Computed values

[DD-r²SCAN] Si (silicon), Pd_Si center, minimum-energy configuration at every charge state (remark: the spin is unsure): P_min (q = -1, EF at VBM), lowest principal value of the elastic dipole tensor Pij (P > 0 for expansion) = -8.3 eV, second-largest principal value of the elastic dipole tensor Pij at q = -1 with the Fermi level at the valence band edge (positive sign for expansion) = -2.4 eV, P_max(q = -1, EF = E_VBM), largest eigenvalue of the elastic dipole tensor (positive = expansion) = 7.0 eV
[scalar-relativistic r²SCAN] pair of neutral Li and Ca atoms in vacuum, lowest state found, positive when the dipole vector (− to +) points toward Ca: dipole moment function μ(R) at R = 0.3 Å = 0.76 D, dipole moment function μ(R) at R = 0.35 Å = 0.69 D, dipole moment function μ(R) at R = 0.4 Å = 0.70 D, dipole moment function μ(R) at R = 0.45 Å = 0.78 D, dipole moment function μ(R) at R = 0.5 Å = 0.86 D, dipole moment function μ(R) at R = 0.6 Å = 0.97 D
[HSE06-D3(BJ)//r²SCAN+rVV10] amorphous SiO2 with 4.1 OH per nm², reaction O-H* + SiH(NMe2)3 → O-SiH(NMe2)2* + HNMe2 (SiH(NMe2)3 = tris(dimethylamino)silane) at a full inhibitor layer of (dimethylamino)trimethylsilane (bound by SiMe3(NMe2) + H* → SiC3H9* + C2H7N; 2.8 per nm²), 1.45 nm² cell (remark: not checked against measurements; one patch of a glass that a learned potential made; the by-product is still bonded; the slab has a lower form): E_rxn (isolated reactants to intermediate, byproduct retained) = 1.44 eV
[harmonic transition-state theory on optB88-vdW//rev-vdW-DF2] the reaction CH3C(CH2)NC(CH3)NC(CH3)CH3* → CH3C(CH2)NC(CH3)NC(CH2)CH3* + H* on Ni-terminated δ-Ni2Si(100) (axes b < a < c) (remark: the same calculation in rev-vdW-DF2 missed its lab check on barriers): log10 of the forward rate constant in s⁻¹ at 200 °C = 8.5, log10 of the forward rate constant in s⁻¹ at 300 °C = 9.3, log10 of the forward rate constant in s⁻¹ at 400 °C = 9.9, common logarithm of the rate constant of the back reaction in s⁻¹ per site, at 300 °C and unit coverages = 6.8, base-10 logarithm of the reactive sticking coefficient at 300 °C = 0.0
[hybrid DFT (HSE06)] Al adatom defect in free-standing monolayer InSe (remark: a shallow level, mostly set by the cell's size; depends on the cell's size; the same atoms are lower as another defect; such values missed their lab check): ε(+/0) − Ev = 1.90 eV, Ec − ε(+/0) = 0.37 eV, position of the +1/0 defect transition level relative to E_vac = -4.54 eV
[ωB97M-V//r²SCAN+rVV10] HCOOH on hydroxylated monoclinic HfO2(-111) with 2.3 terminal and 2.3 bridging OH per nm², coverage 0.76 per nm², reacted: split into CHO2 (on Hf) and H (on O), 1 O-H bond opened (remark: not checked against measurements; other products may be lower): reactive adsorption energy from the gas (negative if exothermic) = -2.53 eV
[detailed balance with unit sticking on optB88-vdW//rev-vdW-DF2] MoO2I/Mo(321) (remark: the same calculation in rev-vdW-DF2 missed its lab check on binding energies; some starts fell apart, so it may be short-lived): log10 k_des(200 °C) in s⁻¹ = -52.3, log10 k_des(300 °C) in s⁻¹ = -39.9, log10 k_des(400 °C) in s⁻¹ = -31.2
[r²SCAN+rVV10] amorphous Si3N4 with 4.3 NH2 and 4.3 NH per nm², reaction N-H* + MoO2Cl2 → N-MoO2Cl* + HCl at a full inhibitor layer of pinacolborane (bound by HBpin + H* → BC6H12O2* + H2; 1.7 per nm²), 1.16 nm² cell (remark: not checked against measurements; its edge-sharing tetrahedra may be unusually reactive; one patch of a glass that a learned potential made; the slab has a lower form): reaction energy from the separated reactants to the separated products = 0.19 eV